Calculated properties

Calculations on the reactant complex of the gas-phase abstraction Ta(CH3)3Cl2 + CH3 → Ta(CH2)(CH3)2Cl2 + CH4 (doublet) with ωB97M-V//ωB97X-D3(BJ) (remark: not checked against measurements) yield a ΔH(298 K) relative to separated reactants of -2.2 kJ/mol.
With r2SCAN+rVV10, we obtain for an isolated Ag adatom on Rh(111) under 1.5% biaxial compressive strain (remark: not checked against measurements; the slab's magnetism may be an artefact) a surface migration energy by the hopping mechanism, easiest direction of 0.080 eV.
With RPBE, we obtain for Mo3Si (trimolybdenum silicide) (Pm-3n, cubic) (Cr3Si-type crystal, [110] shear loading on (001), cell otherwise free to relax) (remark: the same calculation in r2SCAN missed its lab check) an ideal shear strength τ_max (first peak of true stress vs. strain) of 20.2 GPa.
Calculations on substitutional beryllium on the indium site (BeIn) in bixbyite indium sesquioxide (Ia-3, cubic) (1×10²⁰ cm⁻³ of Be_In defects with charge +3, C2 host site, relaxed off-site configuration, phonon scattering by free carriers ignored) with r2SCAN + T-matrix and Boltzmann transport (remark: this method missed its lab check on dopants that give free carriers; the defect's scattering is probably a little low) yield a κph at T = 200 K of 15.2 W m-1 K-1, a κph at T = 400 K of 7.84 W m-1 K-1 and a κph at T = 600 K of 5.54 W m-1 K-1.